Q: What does PBEsol on rescaled r2SCAN geometries (VASP) give for Ni on Sc's site at the coherent twin boundary on (111) in Al3Sc (Pm-3m) (a mirror twin, relative to its site in the bulk) (remark: not checked against measurements; the reference site may not be converged; a lower structure may be missing)?
A: The site energy (0.0 Å from the fault's middle, beside 12 Al) is -0.120 eV and the site energy (2.3 Å from the fault's middle, beside 12 Al) is -0.222 eV.

Q: What does PBEsol on rescaled r2SCAN geometries (VASP) give for S on Sb's site at the intrinsic stacking fault on (111) in InSb (F-43m, #216) (charge state +1, relative to its bulk site on the lower-energy side of the polar fault) (remark: not checked against measurements; the reference site may not be converged; uncertain by about 0.005 eV from the potential step across the fault)?
A: The site energy (0.5 Å from the fault's middle towards the anion face, in hexagonal stacking) is -0.019 eV and the site energy (3.3 Å from the fault's middle towards the cation face, in hexagonal stacking) is -0.007 eV.